Within MS2, Sr₄Zn (Pm-3m) (keeping the Sr₄Ag lattice) (remark: doubtful) is found to have a density of states within about 0.2 eV of the Fermi level of 1.599 states/eV per atom. Within DFT (PBEsol), MgPt₅ (Cmmm) (uniaxial [100] strain of +1.5%) is found to have a density of states within about 0.2 eV of the Fermi level of 0.785 states/eV per atom, an energy relative to the unstrained cell of 1.949 meV/atom and a uniaxial stress, positive in tension of 2.940 GPa. VAl (R-3m) was studied in r²SCAN-L, where its density of states within about 0.2 eV of the Fermi level equals 0.913 states/eV per atom, its mean Fermi velocity equals 3.105 10⁵ m/s and its energy relative to the Cmmm structure equals 185.3 meV/atom. Within DFT (r2SCAN), MoAu₃ (P6₃/mmc) (keeping the MoIr₃ lattice) is found to have a density of states within about 0.2 eV of the Fermi level of 0.864 states/eV per atom. Ta₅Ru (Cmmm) (uniaxial [100] strain of +4.5%) was studied in DFT-LDA, where its density of states within about 0.2 eV of the Fermi level equals 0.760 states/eV per atom. Na₂NiO₂ (R-3m) (keeping the Ag₂NiO₂ lattice) was studied in rev-vdW-DF2, where its density of states within about 0.2 eV of the Fermi level equals 0.536 states/eV per atom, its spin polarisation near the Fermi level equals 84.90 % and its largest spin moment on one atom equals 0.873 μB. Within DFT (r2SCAN), NbWAl (Cmcm) is found to have a density of states within about 0.2 eV of the Fermi level of 0.369 states/eV per atom, a Drude plasma energy (mean over directions) of 4.481 eV and a resistivity times mean free path, ρλ (mean over directions) of 15.53 10⁻¹⁶ Ω m². Within M06-SX, Mg₂LaAs₂ (P-3m1) is found to have a density of states within about 0.2 eV of the Fermi level of 0.255 states/eV per atom. Within rMS-RPBEl, GeSe2 (I4/mcm) (on the lattice of PbSe2) is found to have a density of states within about 0.2 eV of the Fermi level of 0.084 states/eV per atom. Within DFT (r2SCAN), WRhPt (Imm2) is found to have a density of states within about 0.2 eV of the Fermi level of 0.553 states/eV per atom, a mean Fermi velocity of 6.089 10⁵ m/s, a Drude plasma energy (mean over directions) of 6.483 eV and a resistivity times mean free path, ρλ (mean over directions) of 8.202 10⁻¹⁶ Ω m². MgY₂ (P4/mmm) was studied in WC, where its density of states within about 0.2 eV of the Fermi level equals 1.393 states/eV per atom. Within WC, TiIr₇ (Fm-3m) is found to have a density of states within about 0.2 eV of the Fermi level of 0.629 states/eV per atom. Within DFT-LDA, PdGe₂ (Pnnm) is found to have a density of states within about 0.2 eV of the Fermi level of 0.340 states/eV per atom. Au₂In₂BiSb (P-4m2) (+3% equibiaxial strain in (001), other strain components zero) was studied in SCAN+rVV10, where its density of states within about 0.2 eV of the Fermi level equals 0.337 states/eV per atom, its energy relative to the unstrained cell equals 22.07 meV/atom and its mean in-plane stress, positive in tension equals 4.481 GPa. Within hybrid DFT (HSE06), CaZnAgSi₂ (I-4m2) is found to have a density of states within about 0.2 eV of the Fermi level of 0.157 states/eV per atom. Within DFT-LDA, AlNb₂B₆ (P6/mmm) (keeping the MgNb₂B₆ lattice) is found to have a density of states within about 0.2 eV of the Fermi level of 0.245 states/eV per atom. Within r²SCAN+D3(BJ), TaVCSe₂ (P3m1) (keeping the TaNbCSe₂ lattice) is found to have a density of states within about 0.2 eV of the Fermi level of 0.270 states/eV per atom. BiIn₂SbTe₆ (Cm) was studied in OFR2, where its density of states within about 0.2 eV of the Fermi level equals 0.100 states/eV per atom. Within hybrid DFT (HSE06), RhPdO₂ delafossite (uniaxial [11-20] strain of -3%) is found to have a density of states within about 0.2 eV of the Fermi level of 0.089 states/eV per atom, an energy relative to the unstrained cell of 6.985 meV/atom and a uniaxial stress, positive in tension of -6.266 GPa. Within HSEsol+SOC, ZrAuCu₂ (Pmm2) (keeping the ZrAuAg₂ lattice) is found to have a density of states within about 0.2 eV of the Fermi level of 0.535 states/eV per atom and a mean Fermi velocity of 5.016 10⁵ m/s. LaPdAuAg (R3m) was studied in DFT-LDA, where its density of states within about 0.2 eV of the Fermi level equals 0.419 states/eV per atom and its mean Fermi velocity equals 5.285 10⁵ m/s. Within DFT (PBEsol), NdNi₄In (F-43m) (remark: doubtful) is found to have a density of states within about 0.2 eV of the Fermi level of 1.858 states/eV per atom and a spin polarisation near the Fermi level of 72.18 %. Within HISS, Ba₃La (Cmmm) is found to have a density of states within about 0.2 eV of the Fermi level of 1.066 states/eV per atom, a shear modulus (Hill average) of 7.20 GPa, a Young's modulus (Hill average) of 17.92 GPa, a Poisson's ratio (Hill average) of 0.245, a longitudinal speed of sound in a polycrystal of 2.320 km/s and a transverse speed of sound in a polycrystal of 1.348 km/s. Within DFT (r2SCAN), Ta₂TiW₃ (Cmmm) is found to have a density of states within about 0.2 eV of the Fermi level of 1.013 states/eV per atom, a Drude plasma energy (mean over directions) of 6.711 eV and a resistivity times mean free path, ρλ (mean over directions) of 6.600 10⁻¹⁶ Ω m². Mo₄SnGeC₂ (P-6m2) was studied in r²SCAN+SOC, where its density of states within about 0.2 eV of the Fermi level equals 0.552 states/eV per atom. Sr₂PtNi₃ (R-3m) was studied in SCAN+rVV10, where its density of states within about 0.2 eV of the Fermi level equals 0.860 states/eV per atom. CaYAu₂Ga₄ (Amm2) was studied in hybrid DFT (HSE06), where its density of states within about 0.2 eV of the Fermi level equals 0.185 states/eV per atom. SiZrCN (R3m) was studied in DFT (PBEsol), where its density of states within about 0.2 eV of the Fermi level equals 0.277 states/eV per atom, its mean Fermi velocity equals 6.078 10⁵ m/s, its Drude plasma energy (mean over directions) equals 5.409 eV, its Drude plasma energy (in the basal plane) equals 5.499 eV, its Drude plasma energy (along c) equals 5.224 eV and its resistivity times mean free path, ρλ (mean over directions) equals 11.18 10⁻¹⁶ Ω m². In3Sc2Au2Zn (P-4m2) (on the lattice of Mg3Sc2Au2Zn) was studied in hybrid DFT (HSE06), where its density of states within about 0.2 eV of the Fermi level equals 0.364 states/eV per atom. Nb₂V₃Al (R-3m) (biaxial ε∥ = +1.2%, (11-20) plane) was studied in DFT-LDA, where its density of states within about 0.2 eV of the Fermi level equals 1.055 states/eV per atom. Within DFT (PBEsol), In₄AlAs₃Sb₂ (R3m) is found to have a density of states within about 0.2 eV of the Fermi level of 0.040 states/eV per atom, a shear modulus (Hill average) of 24.23 GPa, a Young's modulus (Hill average) of 62.79 GPa, an elastic constant C11 of 86.54 GPa, an elastic constant C12 of 35.26 GPa and an elastic constant C13 of 30.09 GPa. V₂AlC MAX phase (P6₃/mmc) (-1.5% equibiaxial strain in (11-20), other strain components zero) was studied in DFT-LDA, where its density of states within about 0.2 eV of the Fermi level equals 0.519 states/eV per atom, its energy relative to the unstrained cell equals 8.218 meV/atom and its mean in-plane stress, positive in tension equals -7.776 GPa.